First-principles data

Compound	Symmetry	Case	Theory	Remark	A_iso(⁶⁹Ga) [MHz]	Ga-69 dipolar hyperfine constant A_dip (A∥ = A_iso + 2A_dip) [MHz]
wurtzite GaN	P63mc	Mn on Ga's site, charge +2, spin 1, about C3v symmetry, nucleus: Ga with 4 N at 1.94 to 1.96 Å, 5.53 Å from the atom with the most spin, mean of 6 alike	HSE06	the isotropic part lacks core polarization	0.89	0.14